YSi3O [P-3m1, trigonal] | r²SCAN | ΔH_f: -1.38 eV atom⁻¹
NiGeO3 [C2/c], (110) surface | r2SCAN+U | ionisation energy: 7.02 eV
(001) Au2Be surface [I4/mmm, tetragonal] | r²SCAN | work function: 4.98 eV
BaGe2As2 [P42mc], temperature: 900, bands: hse06, carriers: holes, doping: 19 | r2SCAN's bands fitted to HSE06's (with spin-orbit coupling) | bandgap of the input band structure (HSE06 with SOC): 0.70 eV